First-principles data

formula	case	functional	internuclear distance of the scissile Ga–O bond to the leaving group [Å]	magnitude of the imaginary frequency ν‡ [cm^-1]
acid-hydrolysis transition state for the Ga-O bond of GaCl2(H2O)-OGa(OH)2(H2O) (Ga2O3 cluster) with H3O⁺ in water	3 further explicit waters, etchant at 1 mol/L, hydrolysis; at this point: Ga-O breaks	B3LYP-D4/C-PCM	3.074	38